Computed values

Within DFT (LDA), the (110) surface of Ta (space group Im-3m) (11.6 Å film) is found to have a near-Fermi-level density of states (DOS, window half-width ≈ 0.2 eV) of 1.348 states/eV per atom.
Within SCAN, the W(1 1 0) surface (11.2-Å-thick slab) is found to have a near-Fermi-level density of states (DOS, window half-width ≈ 0.2 eV) of 0.635 states/eV per atom.